Calculated properties

| Compound | Space group | Case | Functional | Result |
|---|---|---|---|---|
| HfZr2IrAg2Al3 | Amm2 | 193Ir Mössbauer spectrum | r²SCAN | quadrupole splitting (Ir) -2.20 mm/s; field gradient Vzz (Ir) -14.3 ×10²¹ V/m²; field gradient's asymmetry (Ir) 0.01 |
| Y2RhIr | P4/mmm | 193Ir Mössbauer spectrum | r²SCAN | quadrupole splitting (Ir) -0.05 mm/s |
| orthorhombic GeIrYb | Pnma, orthorhombic | 193Ir nuclear gamma resonance (NGR) spectrum | r²SCAN | quadrupole splitting (Ir) -1.47 mm/s; field gradient Vzz (Ir) -8.57 ×10²¹ V/m²; field gradient's asymmetry (Ir) 0.86 |
| tetragonal AuMoPt6 | P4/mmm, tetragonal | 197Au nuclear gamma resonance (NGR) spectrum | r²SCAN | quadrupole splitting (Au) 0.77 mm/s; field gradient Vzz (Au) 7.29 ×10²¹ V/m²; field gradient's asymmetry (Au) 0.00 |